DFT results

1. amorphous InGaZnO4, O atom (bonded to 1 Ga and 2 Zn; 2.58 Å from the defect) at interstitial H (charge -1; as H on metal; nearest metals Ga at 1.7 Å, Zn at 1.7 Å, Zn at 2.8 Å, Ga at 3.1 Å and Zn at 3.2 Å): DFT (r2SCAN) (remark: not checked against measurements; a learned potential made the glass; usually not the lowest form at this charge; without the cell's charged background, about 0.2 eV higher per unit of positive charge; with the core hole its sign may differ) initial-state O 1s binding-energy shift (relative to its element's mean in the defect-free film) -0.72 eV, initial-state O 1s binding-energy shift (relative to the same atom without the defect) -0.14 eV